DFT results

compound & space group & system & lab value & functional & remark & result \\
\hline
VSi$_2$ & I4/mmm, no. 139 & - & - & optB86b-vdW & - & D(E) averaged from about 0.2 eV below to about 0.2 eV above E$_F$ 0.406 states/eV per atom; ⟨v$_F$⟩ 5.012 10⁵ m/s \\
Zr$_2$Ti$_2$VN$_5$ & R$\bar{3}$m, no. 166 & (0001) biaxial strain, ε = +0.8% & - & SevenNet-0 (machine-learned potential) & - & strain energy per atom 1.205 meV per atom; mean in-plane stress (negative in compression) 2.257 GPa \\
Ta5NbN6 & Cm & - & - & DFT (PBE) & - & min. N–1NN distance 2.049 Å; largest N–ligand distance in the first coordination shell 2.188 Å \\
NiHfO$_3$ & R$\bar{3}$, no. 148 & - & - & HSE06 hybrid DFT & - & net magnetization 0.40 μB/atom \\
PbTe & Cmcm & - & PbTe (B1, Fm-3m): formation enthalpy -73.2 kJ/mol, or -0.379 eV/atom (298 K) & rSCAN & doubtful: it includes the strain energy of another functional's geometry & enthalpy of formation -0.44 eV per atom \\
MoSi$_4$C$_5$ & P3m1, no. 156 & +3% uniaxial deformation along [0001] & - & DFT (PBEsol) & - & unit cell dimension a 3.074 Å; unit-cell parameter c 13.48 Å; density ρ 4.038 g cm⁻³; mean nearest-neighbour distance 1.906 Å; min. Mo–1NN distance 2.025 Å; largest Mo–ligand distance in the first coordination shell 2.148 Å \\
ordered Zr$_{0.25}$Ti$_{0.75}$Si & Cc, no. 9 & (001) biaxial strain, ε = +1.5% & - & r2SCAN meta-GGA & - & D(E) averaged from about 0.4 eV below to about 0.4 eV above E$_F$ 0.380 states/eV per atom; strain energy per atom 6.289 meV per atom; mean in-plane stress (negative in compression) 4.506 GPa \\
pyrochlore La$_2$Sn$_2$O$_7$ & - & - & - & DFT (PBEsol) & - & electron effective mass 0.35 m0 \\
Y2Sc3Al2InN8 & Pmm2 & +5.4% shear strain between [100] and [010] & - & DFT (PBEsol) & - & reciprocal of the direction-averaged inverse hole effective mass 0.421 m0 \\
RuWO$_5$ & P4/mmm, no. 123 & - & - & MACE-MPA-0 (machine-learned potential) & - & Γ-point frequency of the computational cell's topmost phonon branch 889.4 cm-1; configurational energy (I4mm ordering taken as zero) 27.77 meV per atom \\
TiWCu$_3$Ni$_3$ & Pmm2, no. 25 & - & - & rSCAN & - & D(E) averaged from about 0.2 eV below to about 0.2 eV above E$_F$ 0.803 states/eV per atom \\
ordered Mg$_{0.5}$Zn$_{0.5}$O & P4/mmm, no. 123 & -1% uniaxial deformation along [100] & - & DFT (PBE) & - & electron effective mass 0.26 m0 \\
Pb$_2$TiSnO$_6$ & I4mm, no. 107 & (001) biaxial strain, ε = +0.8% & - & r2SCAN meta-GGA & - & cell volume per atom 13.2 Å^3/atom \\
ordered Al$_{0.75}$Ga$_{0.25}$N & P6$_3$mc, no. 186 & - & - & PET-OMAD-S (machine-learned potential) & - & cell volume per atom 10.7 Å^3/atom \\
ZrSnS$_4$ & P2/m, no. 10 & - & - & SCAN & doubtful: it includes the strain energy of another functional's geometry & enthalpy of formation -1.06 eV per atom \\
RbZrFeAs2 & I-4m2 & spins alternating (001) planes & - & DFT (PBEsol) & - & unit cell dimension a 4.194 Å; unit-cell parameter c 14.35 Å; density ρ 5.034 g cm⁻³; mean nearest-neighbour distance 2.785 Å \\